Computed values

Q: What does ωB97M-V//r2SCAN+rVV10 give for the reaction AsH2C(CH3)3(g) → AsHC(CH3)3* + H* (dissociative adsorption; AsHC(CH3)3 goes to the Si atom and H to the Ge atom) at the two atoms of one dimer (bare Si and bare Ge) on otherwise H-covered Si(001)-2×1 (2.36 nm² cell) (remark: r2SCAN+rVV10 missed its lab check on barriers)?
A: The activation barrier (from the adsorbed state) is 0.87 eV, the transition-state energy (relative to the separated reactants) is -0.60 eV and the reverse barrier is 1.92 eV.

Q: What does r2SCAN+rVV10 give for wurtzite Zn0.67Mg0.33O with Na on 4.17% of the cation sites and compensating vacancies on 2.08% of the O sites (stress-free, one quasi-random Zn30Mg16Na2O47 cell)?
A: The mean Born effective charge of Zn (perpendicular to c) is 1.98 e, the mean Born effective charge of Zn (along c) is 2.04 e, the mean Born effective charge of Mg (perpendicular to c) is 1.88 e, the mean Born effective charge of Mg (along c) is 1.94 e, the mean Born effective charge of Na (perpendicular to c) is 1.03 e and the mean Born effective charge of Na (along c) is 1.06 e.

Task: estimate the scalar-relativistic r2SCAN result for an isolated pair of neutral Ca and Sr atoms (lowest electronic state found, classical scattering by the repulsive part of the potential, Ca striking Sr at rest, by laboratory energy) (remark: not checked against measurements).
Answer: nuclear stopping cross section (at 146 eV) 279 eV Å², nuclear stopping cross section (at 437 eV) 484 eV Å², nuclear stopping cross section (at 1457 eV) 791 eV Å² and nuclear stopping cross section (at 4372 eV) 1140 eV Å²

Task: estimate the ωB97M-V/SMD//B3LYP-D4 result for the aqueous HF + Ti(OH)$_{3}$(OTiF(OH)$_{2}$) reaction that gives TiF$_{2}$(OH)$_{2}$ + Ti(OH)$_{4}$ (in pure water, 1 M undissociated molecules, continuum solvation only) (remark: checked against only a few measurements; the continuum hydrates HF too weakly).
Answer: Gibbs energy of reaction at 25 °C -34.2 kJ/mol and electronic energy of reaction -10.6 kJ/mol